Calculated properties

crystal	space group	system	method	remark	result	experimental value
BaTiP2 (barium titanium phosphide)	R-3m	-	DFT (r2SCAN)	-	Debye temperature from elastic wave velocities 354.7 K	-
LiSnNO	Pmmn	-	RPA@r2SCAN	doubtful: it includes the strain energy of another functional's geometry	E_f -1.09 eV/atom	-
Zr2MoSb (zirconium molybdenum antimonide)	P4/mmm	-	PET-OMat-S (machine-learned potential)	-	K0 125 GPa	-
Nb2WVS8 (niobium tungsten vanadium sulfide)	Cmmm	-	DFT-PBEsol	-	N(E) within ~0.4 eV of EF 0.608 states/eV per atom; spin polarization around the Fermi energy 6.22 %; largest single-site spin moment (m_max) 0.532 Bohr magnetons	-
intermetallic Pt5Ni3	P4/mmm	ferromagnetic	DFT-PBEsol	-	cell parameter a 2.709 angstrom; length of lattice vector c 14.59 angstrom; density 17.86 g/cc; mean NN distance 2.591 angstrom	-
monoclinic carbon tetrabromide	C2/c	-	HSE06+D3(BJ)	without LO-TO splitting	highest-frequency Γ mode without LO–TO splitting 696 cm^-1	-
CeFeGe2 (cerium iron germanide)	Cmcm	-	optB86b-vdW	doubtful: it includes the strain energy of another functional's geometry	E_f -0.53 eV/atom	-
La2InO2 (lanthanum indium oxide)	I4/mmm	-	optPBE-vdW	-	N(E) within ~0.2 eV of EF 0.951 states/eV per atom	-
Ca2Y2O4IBr	P4mm	-	DFT (r2SCAN)	-	effective mass of electrons 0.52 m_e	-
KMgBiCl6 (potassium magnesium bismuth chloride)	P312	pressure: 3 GPa	PBEsol+D3(BJ)	-	harmonic mean of the directional hole effective masses 1.924 m_e	-
Rb2I3BrF2	I4mm	-	N12	-	harmonic mean of the directional hole effective masses 1.372 m_e; elastic tensor component C11 12.19 GPa; elastic tensor component C12 10.30 GPa; elastic tensor component C13 4.43 GPa; elastic tensor component C33 42.64 GPa	-
CaHgPH	R-3m	-	DFT (r2SCAN)	-	mean atomic volume 18.8 Å³/atom	-
intermetallic TiNbW2Al12	Pmmm	uniaxially strained by +0.5% along [100]	HSE03	-	computed band gap Eg 0.00 eV	-
RbK4CuSb2 (rubidium potassium copper antimonide)	R-3m	-	DFT-PBEsol	-	effective mass of electrons 0.19 m_e	-
FeSi2	Cmce	+3% biaxial strain in the (100) plane, other dimensions held	AM05	-	computed band gap Eg 0.58 eV	unstrained FeSi2 (β, Cmce): band gap 0.85 eV (direct)
NaPbRhH6	F-43m	-	RS-DDH	-	computed Eg^dir 3.023 eV	-